| crystal | symmetry | system | functional | remark | result |
|---|---|---|---|---|---|
| diffusion of the pair of substitutional Cr and a vacancy on Al sites in bulk CsCl-type IrAl | - | - | RPBE | not checked against measurements | Em 3.23 eV |
| Ti2AlC | P63/mmc | migration of the vanadium interstitial | PBEsol on r2SCAN geometries | not checked against measurements | migration energy in the (001) plane 0.43 eV; upper bound on the migration barrier for three-dimensional diffusion 4.82 eV; dissolution energy of V at the rate-limiting saddle point (reference: bulk vanadium) 2.72 eV |
| diffusion of the interstitial O along the coincidence interface of Si-terminated CoSi2(111) with Ta-terminated WC-type TaN(0001) | - | 7:12 lattice match, 10.9° rotation, strains of -2.2% and -2.2% in TaN | GGA-PBEsol | the same calculation in r2SCAN missed its lab check; an idealized interface | [-101] migration barrier 1.81 eV; [1-21] migration barrier 1.81 eV; migration barrier along the easiest direction, referenced to bulk 0.92 eV; migration barrier in the easiest direction minus the bulk's, plus the segregation energy -0.73 eV |
| diffusion of the pair of substitutional Al and a vacancy on Ta sites along the (10-11) twin boundary in WC-type TaN | - | - | GGA-PBEsol | not checked against measurements | [1-210] migration barrier 2.76 eV; [10-1-2] migration barrier 4.01 eV |